formula & symmetry & functional & remark & ΔH$_f$ [eV per atom] \\
\hline
Mn2As5P3 & P1 & GGA-PBEsol & - & -0.21 \\
AgRb$_2$GaF$_6$ & #164 & PET-MAD-S 1.6 (machine-learned potential) & - & -2.65 \\
AlLaZnIn$_2$ & #107 & r²SCAN & - & -0.47 \\
KCaCO$_3$F & #187 & SevenNet-0 (machine-learned potential) & - & -2.48 \\
Y$_2$SnTe$_4$ & #12 & DFT-LDA & - & -1.07 \\
NaInS & #63 & PET-MAD-S 1.6 (machine-learned potential) & - & -0.94 \\
Ba$_3$VSe$_5$ & #140 & r²SCAN & - & -1.87 \\
In$_3$Ga$_2$Al$_2$Sb$_7$ & #119 & vdW-DF-cx & doubtful: it includes the strain energy of another functional's geometry & -0.06 \\
TaPd$_2$Ga & #123 & r²SCAN & - & -0.43 \\
SrIn2P2 & R-3m & GGA-PBEsol & - & -0.62 \\
Zn$_4$S$_3$Te & #160 & DFT-LDA & doubtful: it includes the strain energy of another functional's geometry & -0.69 \\
PdNiAgSn & #119 & revTPSS & doubtful: it includes the strain energy of another functional's geometry & -0.27 \\
CsInCl2 & R-3m & r²SCAN & - & -1.56 \\
RbAlS$_2$ & #15 & r²SCAN-L & - & -1.48 \\
HfRu$_2$B$_2$ & #139 & r²SCAN & - & -0.48 \\
MgZn3Te4 & Pm & GGA-PBEsol & - & -0.49 \\
SrGaAlS4 & P4/nbm & r²SCAN & - & -1.54 \\
TaZr$_2$MoP$_4$ & #25 & AM05 & - & -1.05 \\
GaAlP$_2$ & #25 & GGA-PBEsol & - & -0.49 \\
CdHg$_4$Se$_2$Te$_3$ & #119 & r²SCAN+rVV10 & - & -0.24 \\
InGa2BAs2P2 & Cm & r²SCAN & - & -0.23 \\
TiTaNbAl$_9$ & #42 & GAM & - & -0.40 \\
ZnAl4P4S & R3m & GGA-PBEsol & - & -0.63 \\
YNi$_3$Si$_2$ & #65 & LAK & doubtful: it includes the strain energy of another functional's geometry & -0.58 \\
TiInSi & #63 & PET-OMAD-S (machine-learned potential) & - & -0.32 \\
CaZnAsF & P4/nmm & GGA-PBEsol & - & -1.87 \\
Mg$_5$Au$_3$ & #65 & r²SCAN+SOC & doubtful: it includes the strain energy of another functional's geometry & -0.51 \\
NaLi$_5$H$_4$At$_2$ & #21 & r²SCAN & - & -0.66 \\
Hg$_4$SSe$_2$Te & #121 & N12 & - & -0.14 \\
ScZnPO & P4/nmm & r²SCAN & - & -1.88 \\
ZrNi$_2$Cu & #119 & HSE & doubtful: it includes the strain energy of another functional's geometry & -0.31 \\
Hf$_4$C$_2$SbP & #187 & GGA-PBEsol & - & -1.00 \\